DFT results

[DFT-r2SCAN] Ti₂PdPt (C2/m, #12): mean atomic volume = 15.5 Å^3/atom
[DFT-r2SCAN] Cs₂InBr₅ (P4/mmm, #123): mean atomic volume = 41.6 Å^3/atom
[SOGGA] Sr₂Ni₃RuGe₄ (C222, #21): mean atomic volume = 17.4 Å^3/atom
[DFT-HSE06] BaSrPdAg (C2): mean atomic volume = 32.2 Å^3/atom
[HSE06+D3] HfSn₂PtSe₈ (Cm, #8): mean atomic volume = 25.4 Å^3/atom
[DFT-r2SCAN] ZrPt₄Hg₃Au (Fmm2, #42): mean atomic volume = 18.1 Å^3/atom
[DFT-PBEsol] SnPb₅SeTe₅ (Pm, #6): mean atomic volume = 32.2 Å^3/atom
[PET-OMat-S (machine-learned potential)] Ba₃Sr₃Mg₃ZnHg₂N₃ (Pmmm, #47): mean atomic volume = 26.9 Å^3/atom